Computed values

compound & symmetry & method & remark & result \\
\hline
ordered Ba$_{0.5}$Ca$_{0.5}$F$_2$ & Cmcm, No. 63 & r²SCAN+D3(BJ) & doubtful & directionally averaged hole effective mass (harmonic mean) 4.458 m_0 \\
InAl4AsSb4 & R3m & r²SCAN & - & directionally averaged hole effective mass (harmonic mean) 0.179 m_0 \\
LiSe$_2$Ta & P$\bar{6}$m2, No. 187 & r²SCAN & - & directionally averaged hole effective mass (harmonic mean) 0.822 m_0 \\
Cd$_2$HfO$_6$Sn & R3, No. 146 & GGA-PBEsol & doubtful: two programs disagree under PBEsol & directionally averaged hole effective mass (harmonic mean) 2.445 m_0 \\
O$_4$RbTaTl$_2$ & Cm, No. 8 & r²SCAN & - & directionally averaged hole effective mass (harmonic mean) 1.273 m_0 \\
NaBaHgSb & F-43m & r²SCAN+rVV10 & - & directionally averaged hole effective mass (harmonic mean) 0.947 m_0 \\
ordered RbSrAs$_{0.5}$Sb$_{0.5}$ & P4mm, No. 99 & GGA-PBEsol & - & directionally averaged hole effective mass (harmonic mean) 0.946 m_0; G$_{VRH}$ 7.61 GPa; VRH-averaged elastic modulus E 19.93 GPa; second-order elastic constant C$_{11}$ 33.82 GPa; second-order elastic constant C$_{12}$ 3.64 GPa \\
Ga$_3$Mg$_3$O$_{14}$Si$_2$Ta & P321, No. 150 & GGA-PBEsol & doubtful & directionally averaged hole effective mass (harmonic mean) 5.789 m_0 \\
AlCuS$_4$Zn$_2$ & I$\bar{4}$2m, No. 121 & r²SCAN & - & directionally averaged hole effective mass (harmonic mean) 0.779 m_0 \\
In3Ga3As2P4 & Pmm2 & GGA-PBEsol & - & directionally averaged hole effective mass (harmonic mean) 0.121 m_0; G$_{VRH}$ 37.59 GPa; VRH-averaged elastic modulus E 95.68 GPa; VRH Poisson's ratio 0.273; empirical-model Hv 5.676 GPa \\
GaSSeTl & C2/m, No. 12 & DFT-LDA & doubtful: the gap is so narrow that the bands may be inverted & directionally averaged hole effective mass (harmonic mean) 0.300 m_0 \\
Br$_3$Ca$_3$Sb & Pm$\bar{3}$m, No. 221 & TASK & - & directionally averaged hole effective mass (harmonic mean) 0.450 m_0 \\
Al$_7$As$_4$P$_3$ & R3m, No. 160 & r²SCAN & - & directionally averaged hole effective mass (harmonic mean) 0.394 m_0 \\
Li$_2$NaO$_6$Ta$_3$ & Cm, No. 8 & r²SCAN & - & directionally averaged hole effective mass (harmonic mean) 0.727 m_0 \\
SrZnOTe & P63mc & GGA-PBEsol & - & directionally averaged hole effective mass (harmonic mean) 0.307 m_0; G$_{VRH}$ 25.95 GPa; VRH-averaged elastic modulus E 66.69 GPa; second-order elastic constant C$_{11}$ 101.2 GPa; second-order elastic constant C$_{12}$ 46.69 GPa \\
CuScSe$_2$ & I$\bar{4}$2d, No. 122 & r²SCAN & doubtful & directionally averaged hole effective mass (harmonic mean) 1.640 m_0 \\
F$_6$OsRb & R$\bar{3}$m, No. 166 & HSE12 & doubtful & directionally averaged hole effective mass (harmonic mean) 6.767 m_0 \\
HSe$_2$Ta & R3m, No. 160 & r²SCAN+D3(BJ) & - & directionally averaged hole effective mass (harmonic mean) 0.931 m_0 \\
P$_2$PdS$_6$ & Pmna, No. 53 & GGA-PBEsol & - & directionally averaged hole effective mass (harmonic mean) 0.743 m_0; frequency of the highest optical mode at Γ in the computed cell 608.5 1/cm \\
At$_3$CsKRb & C2/m, No. 12 & optB88-vdW & - & directionally averaged hole effective mass (harmonic mean) 0.917 m_0; energy of mixing ΔE$_{mix}$ (reference states: CsK$_2$At$_3$ and CsRb$_2$At$_3$, both in space group P$\bar{3}$m1) 2.139 meV/atom \\
ordered Cs$_{0.5}$K$_{0.5}$O & C2/c, No. 15 & SCAN & - & directionally averaged hole effective mass (harmonic mean) 3.505 m_0 \\
AlO$_3$Sc & R$\bar{3}$, No. 148 & r²SCAN & doubtful & directionally averaged hole effective mass (harmonic mean) 2.027 m_0 \\
CsI$_2$Tl & R3m, No. 160 & GGA-PBEsol & doubtful: two programs disagree under PBEsol & directionally averaged hole effective mass (harmonic mean) 1.515 m_0 \\
GaLiSSe & I2$_1$2$_1$2$_1$, No. 24 & mBEEF & - & directionally averaged hole effective mass (harmonic mean) 0.649 m_0; energy of mixing ΔE$_{mix}$ (reference states: LiGaS$_2$ and LiGaSe$_2$, both in space group I$\bar{4}$2d) 6.709 meV/atom \\